DFT results

According to PET-OMat-S (machine-learned potential), Ba$_2$PtNiO$_6$ [Fm$\bar{3}$m] has a lowest optical phonon frequency at Γ (imaginary shown as negative) of 83.12 cm^-1.
According to optB86b-vdW, CuZn2AlTe4 [Fmm2] has a theoretical bandgap energy of 1.0 eV.
At the r2SCAN meta-GGA level, TiTaRe$_3$ [Fmm2] (under an applied pressure of 10 GPa) shows a length of lattice vector a of 3.091 Å, a b-axis length of 4.469 Å, a unit cell dimension c of 21.68 Å, a ρ of 17.47 g cm⁻³, an average nearest-neighbor distance ⟨d$_{NN}$⟩ of 2.644 Å and a min. Ta–1NN distance of 2.702 Å.
At the HSE06+D3(BJ) level, Te [P4$_1$] shows a theoretical bandgap energy of 0.4 eV. When Te (P3121) is measured, the band gap is 0.33 eV (298 K).
According to PET-OMat-S (machine-learned potential), Ga2 Li2 Mg1 Sr1 [P-3m1] has a formation enthalpy of -0.3 eV atom⁻¹.
According to DFT (PBEsol), Co$_4$PtRh$_3$ [R3m] has a volume per atom of 12 Å³/atom.
At the rVV10 level, Mg$_2$ZrGeN$_4$ [P2/m] shows a theoretical bandgap energy of 0.7 eV.
At the r2SCAN meta-GGA level, YbMn$_2$Ge$_2$ [I4/mmm] (-0.8% biaxial strain parallel to (001)) (remark: not the ground state) shows a lattice strain perpendicular to the (001) planes of 0.508 %.